DFT results

| Crystal | Case | Functional | 300 K Seebeck coefficient when doped to 1e+18 carriers per cubic centimeter [μV K⁻¹] | 300 K Seebeck coefficient when doped to 1e+19 carriers per cubic centimeter [μV K⁻¹] | 300 K Seebeck coefficient when doped to 1e+20 carriers per cubic centimeter [μV K⁻¹] | 300 K Seebeck coefficient when doped to 1e+21 carriers per cubic centimeter [μV K⁻¹] |
|---|---|---|---|---|---|---|
| spinel Al₂CdS₄ | holes | r2SCAN+SOC | 690 | 491 | 295 | 112 |